Simulation summary

At the r2SCAN-D4/SMD//B3LYP-D4 with no outer waters level, the aqueous conversion of [Hf(C5H7O2)2(H2O)4]²⁺ (square antiprismatic, singlet, ligand bound by 4 carbonyl O) to [Hf(C5H7O2)2(H2O)3]²⁺ (capped trigonal prismatic, singlet, ligand bound by 4 carbonyl O) (balanced by liquid water; ligand, in any protonation state: acetylacetonate) (remark: not checked against measurements) shows a ΔG° at 25 °C of 4.9 kJ mol⁻¹. According to LC-ωPBE-D3(BJ)/SMD//B3LYP-D4 with no outer waters, the aqueous conversion of [Co(C2H7O7P2)(H2O)4]²⁺ (octahedral, singlet, ligand bound by 2 phosphoryl O, protonated at alcohol O and phosphoryl O ×3) to [Co(C2H7O7P2)(H2O)5]²⁺ (octahedral, singlet, ligand bound by 1 phosphoryl O, protonated at alcohol O and phosphoryl O ×3) (balanced by liquid water; ligand, in any protonation state: 1-hydroxyethane-1,1-diphosphonate) (remark: not checked against measurements) has a ΔG° at 25 °C of 15.3 kJ mol⁻¹. According to LC-ωPBE-D3(BJ)/SMD//B3LYP-D4 with no outer waters, the aqueous conversion of [Pb(CH2N5)(OH)(H2O)3] (roughly square pyramidal, singlet, ligand bound by 1 ring N) to [Pb(CH2N5)(OH)(H2O)2] (seesaw, singlet, ligand bound by 1 ring N) (balanced by liquid water; ligand, in any protonation state: 5-aminotetrazolate) (remark: not checked against measurements) has a ΔG° at 25 °C of -12.5 kJ mol⁻¹. According to PBE0-D3(BJ)/SMD//B3LYP-D4 with no outer waters, the aqueous conversion of [Cd(C3H4N2)2(H2O)4]²⁺ (octahedral, singlet, ligand bound by 2 ring N, protonated at ring N ×2) to [Cd(C3H4N2)2(H2O)3]²⁺ (trigonal bipyramidal, singlet, ligand bound by 2 ring N, protonated at ring N ×2) (balanced by liquid water; ligand, in any protonation state: pyrazole) (remark: not checked against measurements) has a ΔG° at 25 °C of 3.6 kJ mol⁻¹. At the ωB97M-V/SMD//B3LYP-D4 with no outer waters level, the aqueous conversion of [TeO2F2]²⁻ (seesaw, singlet) to [TeOF2(OH)2]²⁻ (square pyramidal, singlet) (stoichiometry completed with H₂O(l)) (remark: not checked against measurements) shows a ΔG° at 25 °C of 23.9 kJ mol⁻¹. At the LC-ωPBE-D3(BJ)/SMD//B3LYP-D4 with no outer waters level, the aqueous conversion of [Ba(H2O)9]²⁺ (tricapped trigonal prismatic, singlet) to [Ba(H2O)8]²⁺ (square antiprismatic, singlet) (stoichiometry completed with H₂O(l)) (remark: not checked against measurements) shows a ΔG° at 25 °C of -4.7 kJ mol⁻¹. According to LC-ωPBE-D3(BJ)/SMD//B3LYP-D4 with no outer waters, the aqueous conversion of [Ge(C3H2O4)(H2O)] (trigonal pyramidal, singlet, ligand bound by 2 carboxyl O) to [Ge(C3H3O4)(OH)(H2O)] (trigonal pyramidal, singlet, ligand bound by 1 carboxyl O, protonated at carboxyl O) (balanced by liquid water; ligand, in any protonation state: malonate) (remark: not checked against measurements) has a ΔG° at 25 °C of 16.8 kJ mol⁻¹. At the PBE0-D3(BJ)/SMD//B3LYP-D4 with no outer waters level, the aqueous conversion of [Ca(C3H3O4)(H2O)6]⁺ (dodecahedral, singlet, ligand bound by 2 carboxyl O, protonated at carboxyl O) to [Ca(C3H3O4)(H2O)7]⁺ (dodecahedral, singlet, ligand bound by 1 carboxyl O, protonated at carboxyl O) (balanced by liquid water; ligand, in any protonation state: malonate) (remark: not checked against measurements) shows a ΔG° at 25 °C of 30.0 kJ mol⁻¹. According to LC-ωPBE-D3(BJ)/SMD//B3LYP-D4 with no outer waters, the aqueous conversion of [Y(C2H3O2)(OH)(H2O)5]⁺ (distorted dodecahedral, singlet, ligand bound by 2 carboxyl O) to [Y(C2H3O2)(OH)(H2O)4]⁺ (pentagonal bipyramidal, singlet, ligand bound by 2 carboxyl O) (balanced by liquid water; ligand, in any protonation state: acetate) (remark: not checked against measurements) has a ΔG° at 25 °C of -10.6 kJ mol⁻¹. At the r2SCAN-D4/SMD//B3LYP-D4 with no outer waters level, the aqueous conversion of [WCl(OH)4(H2O)]⁻ (octahedral, triplet) to [WOCl(OH)2(H2O)]⁻ (trigonal bipyramidal, singlet) (balanced by liquid water) (remark: not checked against measurements) shows a ΔG° at 25 °C of 59.2 kJ mol⁻¹. According to r2SCAN-D4/SMD//B3LYP-D4 with no outer waters, the aqueous conversion of [V(C2H4O2)(OH)(H2O)4]²⁺ (octahedral, triplet, ligand bound by 1 carboxyl O, protonated at carboxyl O) to [V(C2H3O2)(H2O)6]²⁺ (capped trigonal prismatic, triplet, ligand bound by 1 carboxyl O) (balanced by liquid water; ligand, in any protonation state: acetate) (remark: not checked against measurements) has a ΔG° at 25 °C of 36.4 kJ mol⁻¹. According to LC-ωPBE-D3(BJ)/SMD//B3LYP-D4 with no outer waters, the aqueous conversion of [Bi(C2HO4)(H2O)6]²⁺ (dodecahedral, singlet, ligand bound by 2 carboxyl O, protonated at carboxyl O) to [Bi(C2HO4)(H2O)5]²⁺ (pentagonal bipyramidal, singlet, ligand bound by 2 carboxyl O, protonated at carboxyl O) (balanced by liquid water; ligand, in any protonation state: oxalate) (remark: not checked against measurements) has a ΔG° at 25 °C of 2.8 kJ mol⁻¹. At the r2SCAN-D4/SMD//B3LYP-D4 with no outer waters level, the aqueous conversion of [Mo(C2H5O7P2)(OH)(H2O)3]⁻ (octahedral, quartet, ligand bound by 2 phosphoryl O, protonated at alcohol O and phosphoryl O) to [Mo(C2H4O7P2)(H2O)4]⁻ (octahedral, quartet, ligand bound by 2 phosphoryl O, protonated at alcohol O) (balanced by liquid water; ligand, in any protonation state: 1-hydroxyethane-1,1-diphosphonate) (remark: not checked against measurements) shows a ΔG° at 25 °C of 5.4 kJ mol⁻¹. At the r2SCAN-D4/SMD//B3LYP-D4 with no outer waters level, the aqueous conversion of [Hf(H3SiO4)2(OH)4]²⁻ (octahedral, singlet, ligand bound by 2 O, protonated at O ×6) to [Hf(H2SiO4)(H3SiO4)(OH)3]²⁻ (octahedral, singlet, ligand bound by 3 O, protonated at O ×5) (balanced by liquid water; ligand, in any protonation state: silicate) (remark: not checked against measurements) shows a ΔG° at 25 °C of 20.0 kJ mol⁻¹. According to r2SCAN-D4/SMD//B3LYP-D4 with no outer waters, the aqueous conversion of [Ti(H2PO4)2(OH)3(H2O)]⁻ (octahedral, singlet, ligand bound by 2 phosphoryl O, protonated at phosphoryl O ×4) to [Ti(HPO4)(H2PO4)(OH)2(H2O)]⁻ (octahedral, singlet, ligand bound by 3 phosphoryl O, protonated at phosphoryl O ×3) (balanced by liquid water; ligand, in any protonation state: phosphate) (remark: not checked against measurements) has a ΔG° at 25 °C of -4.8 kJ mol⁻¹. According to ωB97M-V/SMD//B3LYP-D4 with no outer waters, the aqueous conversion of [Cu(C2H2N3)(C2H3N3)(H2O)3]⁺ (square pyramidal, doublet, ligand bound by 2 ring N, protonated at ring N) to [Cu(C2H3N3)2(OH)(H2O)]⁺ (square planar, doublet, ligand bound by 2 ring N, protonated at ring N ×2) (balanced by liquid water; ligand, in any protonation state: 1,2,4-triazole) (remark: not checked against measurements) has a ΔG° at 25 °C of 21.1 kJ mol⁻¹.